DFT results

Q: What does PET-OMAD-S (machine-learned potential) give for Mo3AlC2 [P63/mmc] (+2.4% biaxial strain in the (0001) plane)?
A: The volume per atom is 12.4 Å^3/atom.

Task: estimate the DFT-r2SCAN result for monoclinic MgSnCd2Se4 (magnesium tin cadmium selenide) [C2/m] (under 12 GPa).
Answer: volume per atom 20.5 Å^3/atom